Computed values

Nb4GaC2 (P63/mmc) was studied in DFT-r2SCAN, where its shear modulus of elasticity equals 116 GPa and its Young's modulus E equals 293 GPa.
Within DFT-r2SCAN, MnFeGa (P3m1) is found to have a shear modulus of elasticity of 56 GPa and a Young's modulus E of 149 GPa.
BaZn2O3 (Cmc21) was studied in DFT-r2SCAN, where its shear modulus of elasticity equals 30 GPa and its Young's modulus E equals 83 GPa.
Within DFT-r2SCAN, full-Heusler Fe₂VGa is found to have a shear modulus of elasticity of 97 GPa and a Young's modulus E of 242 GPa.